[PET-OMat-S (machine-learned potential)] Zn3B2Ge3C2 (space group P-6m2): formation energy per atom = 0.7 eV atom⁻¹